crystal & symmetry & functional & remark & net magnetization [μB/atom] \\
\hline
frohbergite (FeTe2) & - & vdW-DF3-opt2 & - & 0.00 \\
Heusler AlZrNi2 & - & MS2 & in its own antiferromagnetic order & 0.00 \\
trirutile Ta2CoO6 & - & r2SCAN+U & in its own antiferromagnetic order & 0.00 \\
CrF3 & R-3c, #167 & DFT-PBEsol & in its own antiferromagnetic order & 0.00 \\
Rh3Hf & Pm-3m, #221 & DFT-HSE06 & - & 0.00 \\
CrCl2 & Pnnm, #58 & BEEF-vdW & in its own antiferromagnetic order & 0.00 \\
MnSn2 & I4/mcm & DFT-PBEsol & in its own antiferromagnetic order & 0.00 \\
LiMnPO4 & Pnma & DFT-HSE06 & in its own antiferromagnetic order & 0.00 \\